Calculated properties

one additional Cl atom incorporated in an amorphous Ta4N matrix, avg. across cells
functional: r²SCAN on a learned potential's geometries
remark: a learned potential made the glass
mean hop length along the easiest spanning path: 1.6 angstrom